formula	space group	system	method	remark	result
amorphous phase of In-Ga-Zn-O with 2:1:2 cation stoichiometry	-	O atom (bonded to 1 In and 3 Zn; 2.86 Å from the defect) at an O vacancy holding one H (charge -1; as H on metal; the missing O was bonded to 1 In, 1 Ga and 1 Zn; nearest metals Ga at 1.8 Å, Zn at 1.9 Å, Zn at 2.5 Å, In at 2.7 Å and Ga at 3.6 Å)	HSE06 on r2SCAN geometries	such values missed their lab check; a learned potential made the glass; it may ionize in a larger cell; metals trap two of the electrons, and in HSE06 such forms are almost never as stable as charge +1	¹⁷O quadrupole coupling constant (C_Q) -1.68 MHz
TaC	Fm-3m	He at an interstitial site, most stable site, He next to 4 C and 4 Ta	r2SCAN meta-GGA	rough, from a coarse k-mesh	defect relaxation volume 5.8 Å^3